First-principles data

K-Na compound K5Na24 (P-3m1, no. 164); r²SCAN; density 0.97 g/cm³; energy above competing phases 19 meV/atom; cohesive energy 1.02 eV/atom; states at Fermi level 0.51 per eV per atom
lithium bismuth sulfide Li7BiS2 (I41md, no. 109), neutral S vacancy defect (VS); r²SCAN+rVV10; change of the net moment by a vacancy 0.00 μB
barium platinum mercury silicide BaPt8HgSi8 (P1, no. 1); r²SCAN; formation energy -0.7 eV per atom
nickel niobium fluoride NiNbF8 (P2/c, no. 13); r²SCAN+rVV10; volume 13 Å³ per atom
tin telluride SnTe (Pnma, no. 62), (100)-oriented surface; r²SCAN; surface energy 0.1 J/m²
lithium titanium nitride Li9Ti20N30 (C2, no. 5); r²SCAN; shear modulus 137 GPa; Young's modulus 332 GPa
TaGeAs (P4/nmm, no. 129); r²SCAN; bulk modulus 158 GPa
LaYMgO4 (I4mm); HSEsol; formation energy -3.3 eV per atom